{"compound": "a-SiO2 with a surface OH coverage of 4.1 per nm²", "system": "reaction O-H* + Ta(NMe2)5 → O-Ta(NMe2)4* + HNMe2 (Ta(NMe2)5 = pentakis(dimethylamido)tantalum), 1.45 nm² periodic slab, gas held at 10 Pa", "method": "transition-state theory on HSE06-D3(BJ)//r2SCAN+rVV10", "remark": "r2SCAN+rVV10 missed its lab check on sticking probabilities; a lower path may exist; one patch of a glass that a learned potential made; the slab has a lower form", "log10 of the site-normalized net reaction rate in s⁻¹ at 150 °C, with competing channels neglected": 4.1, "log10 of the site-normalized net reaction rate in s⁻¹ at 250 °C, with competing channels neglected": 4.1, "log10 of the site-normalized net reaction rate in s⁻¹ at 350 °C, with competing channels neglected": 4.0, "log10 of the site-normalized net reaction rate in s⁻¹ at 450 °C, with competing channels neglected": 4.0}
{"compound": "bare copper(111)", "system": "reaction Hf(OtBu)4 → C16H35HfO4* + H* (by C-H scission; Hf(OtBu)4 = tetrakis(tert-butoxo)hafnium) at a full inhibitor layer of butylphosphonic acid (bound by BuPO3H2 → PC4H10O3* + ½ H2; 5.4 per nm²), 1.48 nm² periodic slab, gas held at 10 Pa", "method": "transition-state theory on optB88-vdW//r2SCAN+rVV10", "remark": "not checked against measurements; a surface atom is drawn up, over an unknown barrier; from a constrained structure, not a true saddle; the final products' energy is unknown; with estimated vibrations", "log10 of the site-normalized net reaction rate in s⁻¹ at 150 °C, with competing channels neglected": -29.7, "log10 of the site-normalized net reaction rate in s⁻¹ at 250 °C, with competing channels neglected": -25.1, "log10 of the site-normalized net reaction rate in s⁻¹ at 350 °C, with competing channels neglected": -21.9}
{"compound": "bare ruthenium(0001)", "system": "reaction HfCp(NMe2)3 → Hf(C5H5)(NMe2)2* + NMe2* (HfCp(NMe2)3 = (cyclopentadienyl)tris(dimethylamido)hafnium) at a full inhibitor layer of pivalic acid (bound by tBuCOOH → C5H9O2* + ½ H2; 3.8 per nm²), 1.57 nm² periodic slab, gas held at 10 Pa", "method": "transition-state theory on optB88-vdW//r2SCAN+rVV10", "remark": "not checked against measurements; from a constrained structure, not a true saddle; the final products' energy is unknown; the inhibitors move aside, over an unknown barrier; with estimated vibrations", "log10 of the site-normalized net reaction rate in s⁻¹ at 150 °C, with competing channels neglected": -56.2, "log10 of the site-normalized net reaction rate in s⁻¹ at 250 °C, with competing channels neglected": -46.8, "log10 of the site-normalized net reaction rate in s⁻¹ at 350 °C, with competing channels neglected": -40.4}
{"compound": "amorphous Si3N4 with surface densities of 4.3 NH2 and 4.3 NH per nm²", "system": "reaction [C2H3O2]* + Mo(cht)(CO)3 → [C2H3O2]Mo(cht)(CO)2* + CO (Mo(cht)(CO)3 = tricarbonyl(cycloheptatriene)molybdenum) at a full inhibitor layer of acetic acid (bound by AcOH + NH2* → C2H3O2* + NH3; 4.3 per nm²), less one molecule per cell,, 1.16 nm² periodic slab, gas held at 10 Pa", "method": "transition-state theory on r2SCAN+rVV10", "remark": "not checked against measurements; an unconfirmed saddle; its edge-sharing tetrahedra may be unusually reactive; one patch of a glass that a learned potential made; the separated products may be too high; the slab has a lower form; with estimated vibrations", "log10 of the site-normalized net reaction rate in s⁻¹ at 150 °C, with competing channels neglected": -10.9, "log10 of the site-normalized net reaction rate in s⁻¹ at 250 °C, with competing channels neglected": -9.0, "log10 of the site-normalized net reaction rate in s⁻¹ at 350 °C, with competing channels neglected": -7.8}
{"compound": "bare molybdenum(110)", "system": "reaction InMe3 → InMe2* + Me* (InMe3 = trimethylindium) at a full inhibitor layer of butanethiol (bound by BuSH → C4H9S* + ½ H2; 5.9 per nm²), 1.54 nm² periodic slab, gas held at 10 Pa", "method": "transition-state theory on rev-vdW-DF2//r2SCAN+rVV10", "remark": "not checked against measurements; a higher saddle may lie on the way; from a constrained structure, not a true saddle; the inhibitors move aside, over an unknown barrier; the product can fall back, so it assumes a further step that takes 1 s; with estimated vibrations", "log10 of the site-normalized net reaction rate in s⁻¹ at 150 °C, with competing channels neglected": -31.5, "log10 of the site-normalized net reaction rate in s⁻¹ at 250 °C, with competing channels neglected": -28.3, "log10 of the site-normalized net reaction rate in s⁻¹ at 350 °C, with competing channels neglected": -26.1}
{"compound": "a-TiO2 with a surface OH coverage of 4.1 per nm²", "system": "reaction [C6H5N]H* + Ru(EtCp)2 → [C6H5N]Ru(EtCp)* + EtCpH (Ru(EtCp)2 = bis(ethylcyclopentadienyl)ruthenium) at a full inhibitor layer of aniline (bound by aniline + OH* → C6H6N* + H2O; 2.7 per nm²), less one molecule per cell,, 1.46 nm² periodic slab, gas held at 10 Pa", "method": "transition-state theory on rev-vdW-DF2//r2SCAN+rVV10", "remark": "not checked against measurements; an unconfirmed saddle; one patch of a glass that a learned potential made; the separated products may be too high; with estimated vibrations", "log10 of the site-normalized net reaction rate in s⁻¹ at 150 °C, with competing channels neglected": -15.4, "log10 of the site-normalized net reaction rate in s⁻¹ at 250 °C, with competing channels neglected": -12.6, "log10 of the site-normalized net reaction rate in s⁻¹ at 350 °C, with competing channels neglected": -10.6}
{"compound": "AlN(0001), with NH2 on three in four of the top Al atoms and NH3 on the rest, carrying the product of N-H* + MoO2Cl2 → N-MoO2Cl* + HCl", "system": "reaction MoO2Cl* + H2 → MoHO2* + HCl, 1.00 nm² cell, gas at 10 Pa", "method": "transition-state theory on rev-vdW-DF2//r2SCAN+rVV10", "remark": "not checked against measurements; the adsorbed by-product has given its proton to another atom; the polar slab has an unscreened field; the precursor's own reaction is doubtful; the reference surface relaxed to a lower form", "log10 of the site-normalized net reaction rate in s⁻¹ at 150 °C, with competing channels neglected": -16.0, "log10 of the site-normalized net reaction rate in s⁻¹ at 250 °C, with competing channels neglected": -12.6, "log10 of the site-normalized net reaction rate in s⁻¹ at 350 °C, with competing channels neglected": -10.3, "log10 of the site-normalized net reaction rate in s⁻¹ at 450 °C, with competing channels neglected": -8.6}
{"compound": "bare tungsten(110)", "system": "reaction SiH(NMe2)3 → Si(NMe2)3* + H* (SiH(NMe2)3 = tris(dimethylamino)silane) at a full inhibitor layer of butanethiol (bound by BuSH → C4H9* + S* + ½ H2; 2.7 per nm²), 1.48 nm² periodic slab, gas held at 10 Pa", "method": "transition-state theory on optB88-vdW//r2SCAN+rVV10", "remark": "not checked against measurements; with estimated vibrations", "log10 of the site-normalized net reaction rate in s⁻¹ at 150 °C, with competing channels neglected": -11.9, "log10 of the site-normalized net reaction rate in s⁻¹ at 250 °C, with competing channels neglected": -10.4, "log10 of the site-normalized net reaction rate in s⁻¹ at 350 °C, with competing channels neglected": -9.4}
{"compound": "amorphous MoO3 with 4.1 OH per nm² (a model of molybdenum's native oxide)", "system": "reaction O-H* + MoCl5 → O-MoCl4* + HCl at a full inhibitor layer of butanethiol (bound by BuSH + OH* → C4H9S* + H2O; 4.1 per nm²), less one molecule per cell,, 1.46 nm² cell, gas at 10 Pa", "method": "transition-state theory on optB88-vdW//r2SCAN+rVV10", "remark": "not checked against measurements; from a constrained structure, not a true saddle; one patch of a glass that a learned potential made; the products lie above the transition state; with estimated vibrations", "log10 of the site-normalized net reaction rate in s⁻¹ at 250 °C, with competing channels neglected": 4.1, "log10 of the site-normalized net reaction rate in s⁻¹ at 400 °C, with competing channels neglected": 3.8, "log10 of the site-normalized net reaction rate in s⁻¹ at 550 °C, with competing channels neglected": 3.2}
{"compound": "bare platinum(111)", "system": "reaction Ru(chd)(CO)3 → Ru(chd)(CO)2* + CO* (Ru(chd)(CO)3 = tricarbonyl(1,3-cyclohexadiene)ruthenium), 1.07 nm² periodic slab, gas held at 10 Pa", "method": "transition-state theory on optB88-vdW//r2SCAN+rVV10", "remark": "r2SCAN+rVV10 missed its lab check on sticking probabilities; a lower path may exist; its electronic state is in doubt; the adsorbed molecule has a nearly broken bond", "log10 of the site-normalized net reaction rate in s⁻¹ at 150 °C, with competing channels neglected": 4.2, "log10 of the site-normalized net reaction rate in s⁻¹ at 250 °C, with competing channels neglected": 4.2, "log10 of the site-normalized net reaction rate in s⁻¹ at 350 °C, with competing channels neglected": 4.1, "log10 of the site-normalized net reaction rate in s⁻¹ at 450 °C, with competing channels neglected": 4.1}
{"compound": "clean (100)-oriented TiN surface", "system": "reaction MoCl5 → MoCl4* + Cl* at a full inhibitor layer of 1-hexyne (bound by BuCCH → C6H9* + ½ H2; 5.6 per nm²), less one molecule per cell,, 1.78 nm² periodic slab, gas held at 10 Pa", "method": "transition-state theory on r2SCAN+rVV10", "remark": "not checked against measurements; from a constrained structure, not a true saddle; other bonds change too; the adsorbed precursor is ionized, so this holds only at about one per cell; the inhibitors move aside, over an unknown barrier; the top may be a constrained point on the way into the layer; with estimated vibrations", "log10 of the site-normalized net reaction rate in s⁻¹ at 250 °C, with competing channels neglected": 4.1, "log10 of the site-normalized net reaction rate in s⁻¹ at 400 °C, with competing channels neglected": 4.1, "log10 of the site-normalized net reaction rate in s⁻¹ at 550 °C, with competing channels neglected": 4.0}
{"compound": "amorphous HfO2 with 6.7 OH per nm²", "system": "reaction O-H* + HfCp2Me2 → O-Hf(C5H5)Me2* + CpH (HfCp2Me2 = bis(cyclopentadienyl)dimethylhafnium) at a full inhibitor layer of aniline (bound by aniline + OH* → C6H6N* + H2O; 4.2 per nm²), less one molecule per cell,, 1.19 nm² cell, gas at 10 Pa", "method": "transition-state theory on HSE06-D3(BJ)//r2SCAN+rVV10", "remark": "not checked against measurements; a surface atom is drawn up, over an unknown barrier; an unconfirmed saddle; one patch of a glass that a learned potential made; with estimated vibrations", "log10 of the site-normalized net reaction rate in s⁻¹ at 150 °C, with competing channels neglected": -27.0, "log10 of the site-normalized net reaction rate in s⁻¹ at 250 °C, with competing channels neglected": -22.3, "log10 of the site-normalized net reaction rate in s⁻¹ at 350 °C, with competing channels neglected": -19.1}
{"compound": "a-Al2O3 with a surface OH coverage of 7.2 per nm²", "system": "reaction Hf(MeCp)2Me2 → Hf(MeCp)2Me* + Me* (Hf(MeCp)2Me2 = dimethylbis(methylcyclopentadienyl)hafnium), 2.22 nm² periodic slab, gas held at 10 Pa", "method": "transition-state theory on rev-vdW-DF2//r2SCAN+rVV10", "remark": "this method missed its lab check on sticking probabilities; a lower path may exist; includes a surface proton's move; one patch of a glass that a learned potential made; the product can fall back, so it assumes a further step that takes 1 s; the slab has a lower form; with estimated vibrations", "log10 of the site-normalized net reaction rate in s⁻¹ at 150 °C, with competing channels neglected": -13.7, "log10 of the site-normalized net reaction rate in s⁻¹ at 250 °C, with competing channels neglected": -14.2, "log10 of the site-normalized net reaction rate in s⁻¹ at 350 °C, with competing channels neglected": -14.5, "log10 of the site-normalized net reaction rate in s⁻¹ at 450 °C, with competing channels neglected": -14.7}
{"compound": "bare TiSi2(001) in the C54 phase", "system": "reaction Ru(cymene)(chd) → Ru(chd)* + cymene* (Ru(cymene)(chd) = (1,3-cyclohexadiene)(p-cymene)ruthenium), 1.57 nm² periodic slab, gas held at 10 Pa", "method": "transition-state theory on r2SCAN+rVV10", "remark": "this method missed its lab check on sticking probabilities; a by-product's leaving isn't counted; a higher saddle may lie on the way; a lower path may exist; other bonds change too; the adsorbed molecule has a nearly broken bond; the product can fall back, so it assumes a further step that takes 1 s; the saddle covers only part of the step; the saddle may be that of another motion; the slab has a lower form; with estimated vibrations", "log10 of the site-normalized net reaction rate in s⁻¹ at 150 °C, with competing channels neglected": 2.7, "log10 of the site-normalized net reaction rate in s⁻¹ at 250 °C, with competing channels neglected": 3.9, "log10 of the site-normalized net reaction rate in s⁻¹ at 350 °C, with competing channels neglected": 3.7, "log10 of the site-normalized net reaction rate in s⁻¹ at 450 °C, with competing channels neglected": 3.3}
{"compound": "model native oxide of Cu: Cu2O(100), bridging OH coverage 5.6 per nm²", "system": "reaction O-[C4H12NSi]* + MoCl5 → O-MoCl4* + [C4H12NSi]Cl at a full inhibitor layer of bis(dimethylamino)dimethylsilane (bound by SiMe2(NMe2)2 + H* → SiC4H12N* + C2H7N; 1.4 per nm²), less one molecule per cell,, 1.43 nm² periodic slab, gas held at 10 Pa", "method": "transition-state theory on HSE06-D3(BJ)//r2SCAN+rVV10", "remark": "not checked against measurements; its electronic state is in doubt; with estimated vibrations", "log10 of the site-normalized net reaction rate in s⁻¹ at 250 °C, with competing channels neglected": -17.3, "log10 of the site-normalized net reaction rate in s⁻¹ at 400 °C, with competing channels neglected": -10.5, "log10 of the site-normalized net reaction rate in s⁻¹ at 550 °C, with competing channels neglected": -6.1}
{"compound": "clean (100)-oriented TiC surface", "system": "reaction SiMe3(NMe2) → SiMe3* + NMe2* (SiMe3(NMe2) = (dimethylamino)trimethylsilane), 1.21 nm² periodic slab, gas held at 10 Pa", "method": "transition-state theory on r2SCAN+rVV10", "remark": "this method missed its lab check on sticking probabilities; the product can fall back, so it assumes a further step that takes 1 s", "log10 of the site-normalized net reaction rate in s⁻¹ at 150 °C, with competing channels neglected": -9.1, "log10 of the site-normalized net reaction rate in s⁻¹ at 250 °C, with competing channels neglected": -8.2, "log10 of the site-normalized net reaction rate in s⁻¹ at 350 °C, with competing channels neglected": -7.9, "log10 of the site-normalized net reaction rate in s⁻¹ at 450 °C, with competing channels neglected": -8.9}
{"compound": "OH-terminated wz-CoO(0001), 5.7 bridge-bonded OH per nm², a model for cobalt's native oxide", "system": "reaction MoO2Cl2 → MoO2Cl* + Cl* at a full inhibitor layer of acetic acid (bound by AcOH + OH* → C2H3O2* + H2O; 5.7 per nm²), 1.40 nm² periodic slab, gas held at 10 Pa", "method": "transition-state theory on HSE06-D3(BJ)//r2SCAN+rVV10", "remark": "not checked against measurements; from a constrained structure, not a true saddle; its electronic state is in doubt; other bonds change too; the product can fall back, so it assumes a further step that takes 1 s; with estimated vibrations", "log10 of the site-normalized net reaction rate in s⁻¹ at 250 °C, with competing channels neglected": -18.1, "log10 of the site-normalized net reaction rate in s⁻¹ at 400 °C, with competing channels neglected": -16.9, "log10 of the site-normalized net reaction rate in s⁻¹ at 550 °C, with competing channels neglected": -16.2}
{"compound": "m-ZrO2(-111) hydroxylated with 4.5 bridging OH nm⁻²", "system": "reaction Zr(NMe2)4 → Zr(NMe2)3* + NMe2* (with further changes of bonds; Zr(NMe2)4 = tetrakis(dimethylamido)zirconium), 1.33 nm² periodic slab, gas held at 10 Pa", "method": "transition-state theory on rev-vdW-DF2//r2SCAN+rVV10", "remark": "this method missed its lab check on sticking probabilities; a lower path may exist; includes a rearrangement of the surface; other bonds change too; with estimated vibrations", "log10 of the site-normalized net reaction rate in s⁻¹ at 150 °C, with competing channels neglected": -3.1, "log10 of the site-normalized net reaction rate in s⁻¹ at 250 °C, with competing channels neglected": 0.0, "log10 of the site-normalized net reaction rate in s⁻¹ at 350 °C, with competing channels neglected": -0.7, "log10 of the site-normalized net reaction rate in s⁻¹ at 450 °C, with competing channels neglected": -1.7}